Simulation summary

tetragonal SrCa (P4/mmm, No. 123) by DFT (PBEsol) → highest zone-centre vibration of the computed cell 139.1 cm⁻¹